We ran DFT-PBEsol on ordered In0.5Ga0.5Sb (P3m1, No. 156) (+2% biaxial (0001) strain at constant perpendicular cell length) and found that its strain energy E_s is 7.283 meV per atom and its average of the two in-plane principal stresses (tension taken as positive) is 2.058 GPa.
We ran Stillinger-Weber (force field) on ordered Cd0.75Zn0.25Te0.5Se0.5 (Pm, No. 6) ((001) plane strained biaxially by -0.75%) and found that its strain energy E_s is 0.988 meV per atom and its average of the two in-plane principal stresses (tension taken as positive) is -0.712 GPa.